First-principles data

Ni2PdSi6 (I4/mmm, #139) | r2SCAN | density of states within about 0.2 eV of the Fermi energy 0.287 states/eV per atom